Calculated properties

rev-vdW-DF2 predicts that TiCl₄ on the Si-terminated C49-TiSi₂(021) surface (a < c < b) has a longest Ti-Cl bond length within the adsorbate of 2.19 Å.
rev-vdW-DF2 predicts that Ti(CH2)Cl3 adsorbed on Al-terminated Al3Ti(110) (remark: some starts fell apart, so it may be short-lived) has a longest Ti-Cl bond length within the adsorbate of 2.53 Å.